Q³ α-cristobalite SiO$_{2}$(101) surface (4.9 SiOH nm⁻²), band of the bend of CH bonded to two C and Ru (mixed with the wag of CH2 bonded to two C; the 2nd highest in wavenumber of 8 such; one mode per cell) at the reacting site after the step Ru(chd)(CO)3 → Ru(chd)(CO)2* + CO (chd = 1,3-cyclohexadiene), 1.6 nm² surface cell by r2SCAN+rVV10 (remark: the product may have lower forms) → contribution of the assigned motion to the band 58 %
Si(100)-(2×1):H with one H bonded to each Si of every dimer, band of the rock of CH3 bonded to N (mixed with the antisymmetric N-C stretch of CH3 bonded to N; the 3rd highest in wavenumber of 3 such; 2 modes per cell) at the reacting site after the step Si-H* + Mo(NtBu)2(NMe2)2 → Si-Mo(NtBu)2(NMe2)* + HNMe2, 1.2 nm² surface cell by r2SCAN+rVV10 (remark: the product may have lower forms) → contribution of the assigned motion to the band 73 %
Ru(0001) with no preadsorbed species, band of the skeletal bend at O bonded to Al, C and Ru (mixed with the rock of CH3 bonded to C; the higher in wavenumber of 2 such; one mode per cell) at the reacting site after the step AlMe2(OiPr) → AlMe(OiPr)* + Me*, 1.0 nm² surface cell by r2SCAN+rVV10 (remark: the product may have lower forms) → contribution of the assigned motion to the band 30 %
bare Ir(111), band of the bend of CH bonded to two C and Ru (mixed with the C-C stretch of CH bonded to two C and Ru; the highest in wavenumber of 6 such; 2 modes per cell) at the reacting site after the step RuCp2 → Ru(C5H5)* + C5H5*, 1.0 nm² cell by r2SCAN+rVV10 (remark: the product may have lower forms) → contribution of the assigned motion to the band 61 %
diamond(111) with each topmost C atom bonded to one H atom, band of the symmetric N-C stretch of CH3 bonded to N (mixed with the motion of the slab's own bonds; 4 modes per cell) at the reacting site after the step C-H* + Hf(NMe2)4 → C-Hf(NMe2)3* + HNMe2, 0.9 nm² surface cell by r2SCAN+rVV10 (remark: the product may have lower forms; less sure, as it couples to atoms that were held) → contribution of the assigned motion to the band 56 %
(0001)-oriented α-Al$_{2}$O$_{3}$ with a hydroxylated surface (15.3 bridging OH sites/nm²), band of the Al-O stretch of OH bonded to two Al and Ru (one mode per cell) at the reacting site after the step O-H* + RuCp2 → O-Ru(C5H5)* + CpH, 1.4 nm² surface cell by r2SCAN+rVV10 (remark: the product may have lower forms; less sure, as it couples to atoms that were held) → contribution of the assigned motion to the band 79 %
hydroxylated hexagonal La2O3(0001), with 10.0 OH per nm², band of the bend of OH bonded to Hf and La (mixed with the bend of OH bonded to three La; one mode per cell) at the reacting site after the step O-HfCl3* + H2O → O-HfCl2(OH)* + HCl (earlier: HfCl4 binds at O-H and loses Cl as HCl), 1.2 nm² cell by r2SCAN+rVV10 (remark: one of several forms of this termination; the product may have lower forms; less sure, as it couples to atoms that were held) → contribution of the assigned motion to the band 67 %
AlN(10$\bar{1}$0) passivated with one NH$_{2}$ group on every outermost Al and one H atom on every outermost N, band of the bend of NH bonded to Al and Hf (mixed with the Hf-N stretch of NH bonded to Al and Hf; the higher in wavenumber of 2 such; one mode per cell) at the reacting site after the step N-H* + HfCl4 → N-HfCl3* + HCl, 0.9 nm² surface cell by r2SCAN+rVV10 (remark: noisy force constants; the product may have lower forms) → contribution of the assigned motion to the band 75 %